SevenNet-l3i5 (machine-learned potential) gives C substituting for B in Ta2CrB2 (space group P4/mbm) (1 in 12) a substitutional energy of 1.51 eV.

GGA-PBEsol predicts that an Ir_Si center (site 2 of 2) in beta-iron disilicide (1 in 16) has a substitutional energy of 2.23 eV.

HSE gives Si substituting for Pd in TiPdGe (space group P31m) (1 in 9) a substitutional energy of 2.02 eV.

GGA-PBEsol predicts that a P_Se center (site 2 of 2) in ZnIn2S2Se2 (space group P1) (1 in 10) has a substitutional energy of 1.90 eV.

GGA-PBEsol gives a Zn_Al center (site 2 of 2) in Ga2AlAs3 (space group R3) (1 in 4) a substitutional energy of 0.98 eV.

r²SCAN gives a Hg_Al center in Cu2Sb-type manganese aluminum germanide (space group P4/nmm) (1 in 8) a substitutional energy of 1.45 eV.

GGA-PBEsol predicts that a Pt_Ni center (4-fold site) in AuNi5Te8 (space group I-4m2) (1 in 10) has a substitutional energy of -0.25 eV.

SevenNet-l3i5 (machine-learned potential) predicts that a Ti_Ta center in TaIr5Al4 (space group P4/mmm) (1 in 4) has a substitutional energy of -0.60 eV.

r2SCAN+D3(BJ) gives an As_Se center (site 3 of 4) in ordered In0.125Ga0.875Se0.5S0.5 (space group Pm) (1 in 8) a substitutional energy of 1.65 eV.

HSE predicts that Ag substituting for Mg in CaMgTi2O6 (space group R3) (1 in 4) (remark: doubtful: it includes the strain energy of another functional's geometry) has a substitutional energy of 6.80 eV.

DFT-LDA predicts that a Cu_Mg center (site 1 of 2) in β-magnesium molybdate (1 in 4) (remark: doubtful: it includes the strain energy of another functional's geometry) has a substitutional energy of 4.99 eV.

PET-OMat-S (machine-learned potential) predicts that a Zn_Pt center in La4Pt (space group I4/m) (1 in 5) has a substitutional energy of 1.55 eV.

PET-OMat-S+D3(BJ) (machine-learned potential) predicts that a Sn_As center in Ba2ScAsO6 (space group Fm-3m) (1 in 4) has a substitutional energy of -0.02 eV.

MS2 gives a P_C center in TaMoCN (space group P-3m1) (1 in 8) (remark: doubtful: it includes the strain energy of another functional's geometry) a substitutional energy of 0.31 eV.

r²SCAN gives a Re_Mo center in Hf2MoFe3 (space group R-3m) (1 in 4) (remark: not the ground state; doubtful) a substitutional energy of -0.71 eV.

GGA-PBEsol gives a Ni_Cu center in Hf4Ir3Cu (space group Pmm2) (1 in 4) a substitutional energy of -0.59 eV.